According to HSE06, the (001) surface of Ni6AuZn5 (P2/m) (12.5 Å film) (remark: doubtful: the cells may differ in a second way, such as a distortion that only some of them made, so their differences needn't come from the stated change) has a DOS near EF (about ±0.2 eV) of 0.291 states/eV per atom. According to HSE06, the (110) surface of Sc2PdZn6 (C2/m) (9.5 Å film) (remark: doubtful: it includes the strain energy of another functional's geometry) has a specific surface energy of 1.2 J/m². According to r2SCAN, a substitutional Ca impurity at the Cd site in α-CdCs₂I₄ (sublattice concentration 1/4) has a lattice constant a of 8.218 Å, a lattice constant b of 8.501 Å, a c lattice constant of 11.03 Å, a mean dopant-site bond length (CN = 4) of 2.959 Å and a volume change per atom of 2.146 %. According to HSE06, a (001)-oriented AuBaGa₂ surface (#63) (t_film = 10.8 Å) has a calculated E_gap of 0.0 eV. At the PBEsol level, Sc2Zr2Fe2SiGe3 (Cm) shows a DOS near EF (about ±0.4 eV) of 0.708 states/eV per atom and an E_mix (ref. ScZrFeGe₂ and ScZrFeSi₂, both C2/m) of -18.15 meV per atom. According to vdW-DF3-opt2, Ta3V4Sn (P4/mmm) has a DOS near EF (about ±0.4 eV) of 1.198 states/eV per atom. According to EV93, cinnabar HgTe has a calculated max. energy gap near EF of 0.972 eV and a calculated E_LUMO − E_HOMO of 0.972 eV. Experimentally, HgTe (zincblende, F-43m) has a band gap of 0.0 eV (298 K, zero-gap, direct). At the rVV10 level, a 2D sheet of In₂SSe (#186) (1L nanosheet) shows a hole effective mass (harmonic mean over directions) of 3.557 m₀. According to PBEsol, a (112̄0)-oriented Br₆GeScTl surface (#149) (t_film = 3.5 Å) has a specific surface energy of 0.2 J/m². According to HISS, Co₃Pd₃V₄ (#6) has a calculated E_gap of 0.0 eV. At the AM05 level, Al substituting for Zn (3-fold site) in MgZn2WO6 (R3) (1 in 8) (remark: doubtful: it includes the strain energy of another functional's geometry) shows a substitutional energy of -2.3 eV. According to HISS, InTi₂ (#139) has a DOS near EF (about ±0.4 eV) of 0.555 states/eV per atom, an elastic constant C11 of 105.2 GPa, an elastic constant C12 of 181.2 GPa, an elastic constant C13 of 107.2 GPa, an elastic constant C33 of 151.3 GPa and an elastic constant C44 of 115.2 GPa.